Computed values

When ZnScLa₂ [P4mm] is calculated with N12-SX, the density of states N(E) averaged over approximately E_F ± 0.2 eV is 0.797 states/eV per atom and the ⟨v_F⟩ is 4.321 10⁵ m/s.
We ran DFT-PBEsol on a neutral Mg vacancy in MgYHgTl [F-43m] (32-atom cell, from the pure elements) and found that its ΔE_f is 1.25 eV.
When Al₂CuNiCo [P3m1] is calculated with DFT (LDA), the density of states N(E) averaged over approximately E_F ± 0.2 eV is 0.558 states/eV per atom.
When the (001) surface of RbAuBr4 [P21/c] (13.1 Å film) is calculated with DFT-PBEsol, the electron affinity (EA) is 5.20 eV.